First-principles data

Within r²SCAN, cubic antiperovskite Mn<sub>3</sub>CuN(1 1 1) surface is found to have a vacuum work function of 4.6 eV. Within r²SCAN, NbReOs<sub>2</sub>(0 0 1) surface (Cmcm, no. 63) is found to have a vacuum work function of 4.7 eV. Within r²SCAN, La<sub>3</sub>Ga(1 0 0) surface (Pm-3m, no. 221) is found to have a vacuum work function of 2.6 eV. The (110) surface of YScPd2 (Fm-3m) was studied in r²SCAN, where its vacuum work function equals 3.3 eV.